First-principles data

crystal; system; functional; remark; transition-state destabilisation relative to the clean surface, both energies referenced to the gas (positive = less stable) [eV]
elementary step H2O* ⟶ OH* + H* on a Ru(0001) surface precovered with 1,5-cyclooctadiene at 1.3 nm⁻²; 1.59 nm² cell, cod: 1,5-cyclooctadiene; r²SCAN+rVV10//rev-vdW-DF2; "the same calculation in rev-vdW-DF2 missed its lab check on clean surfaces' barriers; the clean surface's cell may differ in width"; -0.04
the reaction CHCCHC* → CCHC* + CH* on Ir(111) precovered with 5.8 O per nm²; 1.03 nm² cell; RPBE//rev-vdW-DF2; "the barrier may be too high, as the path starts above the reactants' lowest state; the layer rearranges into a higher form than its reference, and a lower one may exist; the clean surface's value is doubtful"; 1.53
*MoO2Br2 → *MoO2Br + *Br on CO*-precovered Mo(321), 7.2 CO* nm⁻²; 1.11 nm² surface supercell; optB88-vdW//rev-vdW-DF2; "the same calculation in rev-vdW-DF2 missed its lab check on clean surfaces' barriers; the saddle has no imaginary mode on a rigid slab; the layer rearranges into a higher form than its reference, and a lower one may exist; the clean surface's value is doubtful"; 2.16
the reaction AlCl3* → AlCl2* + Cl* on Al-terminated RuAl(100) precovered with 2.5 Me-amd per nm²; 1.61 nm² cell, Me-amd: N,N'-dimethylacetamidinate; rev-vdW-DF2; "this method missed its lab check on clean surfaces' barriers; the barrier may be too high, as the path starts above the reactants' lowest state; the saddle has no imaginary mode on a rigid slab; the clean surface's cell may differ in width; the clean surface's value is doubtful"; 0.08